Crystal	Space group	System	Functional	Result
Rb3CsH4Se4	P1	uniaxially strained by -2% along [100]	r2SCAN	maximum first-shell bond length around rubidium 3.875 Å; average lateral strain 0.265 %
Rb2SrCd2S4	C2/m	+1% biaxial strain in the (001) plane	r2SCAN	maximum first-shell bond length around rubidium 4.309 Å; (001) out-of-plane strain -0.529 %